DFT results

beta-N4Si3, missing N atom (v_N), charge -2, spin 1/2, on the N site with 3 Si at a mean 1.74 Å, about Cs symmetry, nucleus: N with 3 Si at 1.73 to 1.74 Å, 3.4 Å from the atom with the most spin, mean of 2 alike by DD-PBE0 on HSE06 geometries -> isotropic part of the nitrogen-14 hyperfine tensor 2.77 MHz, ¹⁴N anisotropic hyperfine constant b (A∥ = a + 2b) 0.61 MHz, ¹⁴N nuclear quadrupole coupling constant -2.34 MHz, integrated spin magnetization in the atom's Voronoi volume 0.018 electrons